We ran DFT-r2SCAN on O vacancy decorated with 2 H atoms near the amorphous Al₂O₃/amorphous InGa₃Zn₂O₈ interface (z = 0.3 Å into amorphous InGa₃Zn₂O₈, with z = 0 at interface 1) (remark: one site in one model; includes a wider rearrangement of the stack; a lower structure may be missing; the passivant doesn't stay bonded at the defect; a nearby site is lower; a lower state of another sort isn't counted; an unsure charge correction; its depth differs with its charge; not checked against measurements) and found that its E_reaction (passivation, H₂ reservoir) at E_F = E_midgap of amorphous InGa₃Zn₂O₈, negative for exothermic is -1.25 eV.